## CdGeCrO$_4$ [Pnma]
r2SCAN meta-GGA results
net magnetization: 0.00 μB/atom

## HfWCrN$_3$ [P3m1]
GGA-PBEsol results
remark: not the ground state
net magnetization: 0.00 μB/atom

## VMoO5 [P4/n], +2.4% biaxial strain in the (001) plane
HSE06 hybrid DFT results
net magnetization: 0.14 μB/atom

## TiCaCl$_5$ [C2/c]
GGA-PBEsol results
net magnetization: 0.14 μB/atom

## MnPS3 [C2/m], +2% biaxial strain in the (001) plane
rev-vdW-DF2 results
net magnetization: 0.00 μB/atom

## NbV$_2$TiO$_8$ [Pm]
GGA-PBEsol results
net magnetization: 0.21 μB/atom

## Ca3BiNiO6 [C2/c]
r2SCAN meta-GGA results
net magnetization: 0.09 μB/atom

## VWSe$_4$ [P2$_1$/c], magnetic ordering: ferromagnetic
r²SCAN+rVV10 results
net magnetization: 0.27 μB/atom

## Cu$_2$MgO$_4$ [Fd-3m]
DFT-LDA results
net magnetization: 0.00 μB/atom

## VHfSSe3 [P3m1]
DFT-LDA results
net magnetization: 0.15 μB/atom

## AgFeO2 [R-3m], +4.5% uniaxial strain along [1-100], other dimensions held
GGA-PBEsol results
net magnetization: 0.26 μB/atom

## MnOTe [Imm2], -2% biaxial strain in the (001) plane
GGA-PBEsol results
net magnetization: 0.00 μB/atom